## gaseous (CH2SiCl2)2, name: 1,1,3,3-tetrachloro-1,3-disilacyclobutane
ωB97M-V//ωB97X-D3(BJ) results
IE_v: 10.34 eV
adiabatic ionisation potential (AIP): 9.73 eV
EA (adiabatic): 0.56 eV

## WOCl4 on (1×1)-H/Ru(0001), H at fcc sites, coverage 0.99 per nm², intact
r2SCAN+rVV10 results
sum of the net atomic Bader charges over the adsorbate: -0.20 e
work function shift upon adsorption: 0.71 eV

## 3C-silicon carbide in F-43m, no. 216, Au substituting for C (Au_{C})
HSE06 + a hydrogenic model with r2SCAN's band mass results
remark: spin-orbit coupling matters here, and is left out; less sure for a partly filled d or f shell
charge-state transition level (+1/0) referenced to the VBM: 2.19 eV
donor ionization energy (+1/0): 0.04 eV

## monoclinic hafnia in P21/c, no. 14, La-H pair (La_{Hf}–H_{i}), charge -1, spin 1/2, about C1 symmetry, nucleus: O with 4 Hf at 2.12 to 2.22 Å, 2.15 Å from the atom with the most spin
PBEsol on HSE06 geometries results
remark: this charge is never the stable one
isotropic ¹⁷O hyperfine constant A_iso: -1.01 MHz
¹⁷O anisotropic HFCC A_aniso (A∥ = A_iso + 2A_aniso): -3.00 MHz
¹⁷O quadrupolar coupling constant CQ: -0.88 MHz
Voronoi spin population of the atom: 0.043 electrons

## a-Si3N4 slab terminated by NH2 (4.3 nm⁻²) and NH (4.3 nm⁻²), bis(cyclopentadienyl)dimethylhafnium adsorbed on a full inhibitor layer of acetic acid (bound by AcOH + NH2* → C2H3O2* + NH3; 4.3 per nm²), less one molecule per cell,, 1.16 nm² cell
r2SCAN+rVV10 results
remark: not checked against measurements; one patch of a glass that a learned potential made; the slab has a lower form
molecular adsorption energy (negative if bound): -0.94 eV

## InGaZnO4 in the amorphous state, Ga atom (bonded to 4 O; 3.38 Å from the defect) at interstitial H (charge +1; as a hydroxyl; nearest metals Ga at 2.3 Å, Zn at 2.4 Å, Zn at 2.6 Å, In at 2.8 Å and In at 2.8 Å)
r²SCAN results
remark: such values missed their lab check; a learned potential made the glass; includes a lasting rearrangement of the glass; the sign means little, as η is near 1
gallium-71 quadrupolar coupling C_Q: -16.9 MHz
EFG asymmetry parameter η: 0.94

## TiN in Fm-3m, O migration by the interstitial mechanism
RPBE on rescaled r2SCAN geometries results
remark: not checked against measurements
migration barrier for 3D diffusion without ZPE correction: 1.07 eV
ZPE-corrected 3D migration barrier (ZPE from r2SCAN): 1.02 eV

## one Hf atom on a free-standing 1H-MoSe2 sheet with a MoSe3 vacancy complex cut from the top side, three Se neighbours of the missing Mo being absent, where it lands from above, in a periodic sheet of 77 atoms
r2SCAN+rVV10 results
highest occupied molecular orbital (HOMO) energy with respect to the vacuum on the atom's side of the sheet: -5.52 eV
E_LUMO vs. vacuum level on the side with the atom: -5.15 eV

## gas-phase ion-pair formation e⁻ + TiCl4(SMe2) → TiCl4⁻ + Me2S⁺ + e⁻
ωB97M-V//ωB97X-D3(BJ) results
remark: not checked against measurements
thermochemical onset at 0 K: 5.96 eV

## dissociative ionization of gaseous Nb(NH2)4 to Nb(NH2)3⁺ + NH2 + 2e⁻ by electron impact
CCSD(T)//ωB97X-D3(BJ) results
remark: not checked against measurements
thermochemical onset at 0 K: 9.72 eV

## a-In–Ga–Zn–O with cation ratio In:Ga:Zn = 3:1:2, O atom (of a hydroxyl; neighbours Zn at 1.99 Å (which has 5 O), In at 2.21 Å (6 O), In at 2.45 Å (6 O); H at 0.967 Å; 0.97 Å from the defect) at interstitial H (charge +1; as a hydroxyl; nearest metals Zn at 2.5 Å, Ga at 2.5 Å, In at 2.6 Å, In at 2.8 Å and In at 2.9 Å)
HSE06 on r2SCAN geometries results
remark: such values missed their lab check; a learned potential made the glass
¹⁷O NMR quadrupolar coupling parameter C_Q: -6.53 MHz
EFG asymmetry parameter η: 0.43

## germanium dangling bond back-bonded to three oxygen atoms near the interface of GeO2 with Ge(001), 3.7 Å into the amorphous GeO2 from interface 2, total charge 0, reaction: Ge-H + HF → Ge-F + H2
r2SCAN + transition-state theory with a kT/h prefactor results
remark: one path at one site in one model; not checked against measurements
log10 of the ZPE-corrected forward rate constant in s⁻¹ at 125 °C: -8.5
log10 of the ZPE-corrected forward rate constant in s⁻¹ at 400 °C: 0.5
log10 kr (s⁻¹, ZPE-corrected, T = 125 °C): -9.6
log10 kr (s⁻¹, ZPE-corrected, T = 400 °C): -0.2

## gas-phase dissociative electron attachment e⁻ + BF3(SMe2) → BF3⁻ + Me2S
ωB97M-V//ωB97X-D3(BJ) results
remark: not checked against measurements
thermochemical onset at 0 K: 1.00 eV

## AlMeCl2 adsorbed on amorphous Al2O3 with 7.2 OH per nm², coverage 0.90 per nm², intact
r2SCAN+rVV10 results
remark: one small patch, and a learned potential made the glass; the surface is metastable, as it has a lower form
minimum Al-O distance between adsorbate Al and surface O: 1.82 angstrom
smallest H-acceptor separation among surface-donated O-H···Cl hydrogen bonds: 2.15 angstrom
largest change in Al–Cl bond distance upon adsorption: 0.100 angstrom
largest change in Al–C bond distance upon adsorption: 0.007 angstrom
largest change in C–H bond distance upon adsorption: 0.003 angstrom

## gaseous As(NMe2)2, name: bis(dimethylamido)arsenic
ωB97X-D3(BJ) results
As–N distance (center to ligand): 1.834 angstrom
N–As–N angle: 96 °

## OH-terminated amorphous SiO2 (4.1 OH nm⁻²), reaction OH* + Hhfac → hfac* + H2O (Hhfac = hexafluoroacetylacetone (enol)), 1.45 nm² cell
HSE06-D3(BJ)//r2SCAN+rVV10 results
remark: r2SCAN+rVV10 missed its lab check on barriers; one patch of a glass that a learned potential made; the slab has a lower form
transition-state energy relative to the adsorbed state: 1.27 eV
ETS − E(separated reactants): 0.43 eV

## [Fe(C3H6NO3)(H2O)4]2+ in water, octahedral, sextet, ligand bound by 1 alcohol O and 1 carboxyl O, protonated at amine N; ligand, in any protonation state: L-serinate
B3LYP-D4/C-PCM with no outer waters results
O–H bond length of the H with the most positive partial charge: 0.972 angstrom
ZPE correction: 534.0 kJ/mol
iron coordination number (CN): 6

## a-In–Ga–Zn–O with cation ratio In:Ga:Zn = 4:1:1, Zn atom (bonded to 4 O at 1.87 to 2.11 Å), defect-free, quenched sample 1
HSE06 on r2SCAN geometries results
remark: such values missed their lab check; a learned potential made the glass
⁶⁷Zn NQCC (C_Q): -32.8 MHz

## clean (110) surface of RuAl, surface Ru atom (bonded to 6 Al and 4 Ru, and to C of the adsorbate; 0.1 Å above the adsorbate-free surface's top heavy atom) beside intact adsorbed Mo(CO)6, coverage 1.00 per nm²
PBEsol ΔSCF on r2SCAN+rVV10 geometries results
remark: its lab check passed, but had no case like this; at best metastable, as a reacted form is lower
binding energy offset of the ruthenium 3d5/2 photoemission peak from the substrate's own peak: 0.49 eV

## gaseous ZrF(NH2), name: amidofluorozirconium
binary-encounter-Bethe (BEB) theory on Hartree-Fock orbitals with an ωB97M-V threshold results
remark: not checked against measurements; Hartree-Fock's electronic state may differ from DFT's; a ground state's spin is unsure
electron-impact ionization rate constant (Maxwellian EEDF, Te = 2 eV): 1.2e-15 m³/s
electron-impact ionization rate constant (Maxwellian EEDF, Te = 3 eV): 5.1e-15 m³/s
electron-impact ionization rate constant (Maxwellian EEDF, Te = 5 eV): 2e-14 m³/s
electron-impact ionization rate constant (Maxwellian EEDF, Te = 10 eV): 7.4e-14 m³/s

## TaC in Fm-3m, Ni migration by the vacancy mechanism, on Ta's site, paired with a vacancy of Ta
r²SCAN results
Q_Bader(Ni), lowest-energy state: 0.84 e
Ni magnetic moment in the lowest-energy configuration: 1.21 Bohr magnetons
ground-state relaxation volume: -4.3 Å³
d_min(Ni-C) in the lowest-energy configuration: 2.15 angstrom

## the gas-phase dissociative electron attachment e⁻ + SOF3 → SOF2 + F⁻
B2GP-PLYP-D3(BJ)//ωB97X-D3(BJ) results
remark: not checked against measurements
thermochemical onset at 0 K: -2.48 eV

## 2H-molybdenum disulphide in P63/mmc, no. 194, Co substituting for Mo (Co_{Mo})
HSE06 results
remark: this method missed its lab check
highest stable defect charge state: 0.00 e
lowest thermodynamically stable charge state: -2 e

## wurtzite GaN in P63mc, As on N's site next to interstitial Ga, charge +1
r²SCAN results
remark: such values missed their lab check, which had only other elements
initial-state Ga 2p core-level shift (CLS) in binding energy vs. pristine bulk, mean over 2 atoms 3.7 Å from the defect centre: 0.33 eV

## wz-AlN with a cation-site La concentration of 33.3%, (0001) film at -2% biaxial strain, one quasi-random Al32La16N48 cell, single domain
r2SCAN+rVV10 results
remark: not checked against measurements
elastic stiffness coefficient c11 (Voigt notation): 219 GPa
elastic stiffness coefficient c12 (Voigt notation): 130 GPa
elastic stiffness coefficient c13 (Voigt notation): 104 GPa
elastic stiffness coefficient c33 (Voigt notation): 244 GPa
elastic stiffness coefficient c44 (Voigt notation): 40 GPa

## HCl adsorbed on InP(100)-(2×2), ending in P dimers with one H each, coverage 0.72 per nm², intact
r2SCAN+rVV10 results
E_def(surface): 0.02 eV
adsorbate distortion energy: 0.03 eV
interaction energy of adsorbate and substrate frozen in their adsorbed geometries: -0.46 eV
nonlocal dispersion contribution to the adsorption energy: -0.13 eV
change in zero-point vibrational energy on adsorption: 0.03 eV
maximum harmonic frequency of the adsorbate: 2282 cm^-1

## gaseous EtCOMe, name: 2-butanone
ωB97X-D3(BJ) results
smallest carbon-hydrogen bond distance: 1.098 angstrom
maximum bond length d_max(C–H): 1.105 angstrom
shortest bond distance r(C–C): 1.516 angstrom
largest bonded C–C distance: 1.523 angstrom
C–O bond length: 1.212 angstrom

## Si(100)-(2×1), with one OH and one H on each dimer, and every OH on the same side of the row, C atom (in C5H9N2, which has no bond to the surface; bonded to H, C and N; one of 2 alike) of reacted 1,3-dimethylimidazol-2-ylidene (turned into C5H9N2 (with H from the slab, with no bond to the surface)), coverage 0.85 per nm²
r2SCAN on r2SCAN+rVV10 geometries results
remark: other products may be lower; less sure, as electrons probably drifted into a level that the hole pulls down
final-state Bader charge of C, including the core-hole charge: -0.78 e
ΔN_Bader of the adsorbate (core-hole state minus ground state, overestimates charge transfer): 0.11

## gaseous SiBr3N(CH3)2, 10 Pa in 100 Pa of N2
unimolecular rate theory on ωB97M-V//PBE0-D3(BJ) results
remark: this method missed its lab check on main-group rates
log10(k_max / s⁻¹) for total one-step unimolecular decomposition at 100 °C, with k_max an upper bound: -30.5
log10(k_max / s⁻¹) for total one-step unimolecular decomposition at 200 °C, with k_max an upper bound: -20.4
log10(k_max / s⁻¹) for total one-step unimolecular decomposition at 300 °C, with k_max an upper bound: -13.5
log10(k_max / s⁻¹) for total one-step unimolecular decomposition at 400 °C, with k_max an upper bound: -8.6
temperature giving an upper bound of 0.01 s⁻¹ on the total first-order rate constant for one-step unimolecular decomposition: 605 °C

## amorphous indium-zinc oxide (1:5 In:Zn), O atom (bonded to 4 Zn; 2.95 Å from the defect) at interstitial H (charge +1; as a hydroxyl; nearest metals Zn at 2.3 Å, Zn at 2.4 Å, Zn at 2.4 Å, Zn at 2.5 Å and Zn at 2.9 Å)
LAK on r2SCAN geometries results
remark: such values missed their lab check; a learned potential made the glass; includes a lasting rearrangement of the glass
¹⁷O NMR quadrupolar coupling parameter C_Q: 2.43 MHz

## the reaction CoO(acac)* → CoO* + acac* on Co(0001), acac: acetylacetonate
r2SCAN+rVV10//rev-vdW-DF2 results
remark: the same calculation in rev-vdW-DF2 missed its lab check; the saddle has no imaginary mode on a rigid slab
ETS − EIS, with the adsorbed reactant as initial state: 0.90 eV

## one Ti atom on free-standing pristine monolayer 1H-MoSe2
RPBE on r2SCAN+rVV10 geometries results
remark: the same calculation in r2SCAN+rVV10 missed its lab check
transition-state energy for penetration relative to the free atom: -0.92 eV